First-principles data

alpha-quartz GeO2 [P3121], vacancy of O next to a vacancy of O, charge -1, spin 1/2, about C2 symmetry, nucleus: Ge with 2 O at 1.83 Å, with the most spin
functional: PBEsol on HSE06 geometries
remark: the isotropic part lacks core polarization
a_iso(⁷³Ge): -415 MHz
⁷³Ge anisotropic hf coupling A_aniso (A∥ = A_iso + 2A_aniso): -6.53 MHz

zinc-blende SiGe [F-43m], C on Si's site next to interstitial H, an ordered alloy, charge 0, spin 1/2, about C3v symmetry, nucleus: Ge with 4 Si at 2.39 to 2.40 Å, 7.54 Å from the atom with the most spin, mean of 3 alike
functional: HSE06
remark: the isotropic part lacks core polarization
a_iso(⁷³Ge): -3.39 MHz
⁷³Ge anisotropic hf coupling A_aniso (A∥ = A_iso + 2A_aniso): -0.29 MHz

diamond-cubic Ge [Fd-3m], vacancy of Ge next to a vacancy of Ge, at the measured lattice, charge -1, spin 1/2, about Cs symmetry, nucleus: Ge with 4 Ge at 2.45 to 2.50 Å, 2.5 Å from the atom with the most spin, mean of 2 alike, the higher in isotropic coupling's size of 2 such
functional: r2SCAN on HSE06 geometries
remark: this charge is never the stable one; may be spin-contaminated; the isotropic part lacks core polarization
a_iso(⁷³Ge): -15.7 MHz
⁷³Ge anisotropic hf coupling A_aniso (A∥ = A_iso + 2A_aniso): -2.61 MHz